Calculated properties

PBEsol predicts that rhombohedral La₂AlInO₆ (space group R3̄) has a median of the optical transition energies of 8.233 eV.

PBEsol predicts that orthorhombic La₄Pt₃Au (space group Pmm2) has a cell volume per atom of 24.9 Å³ per atom.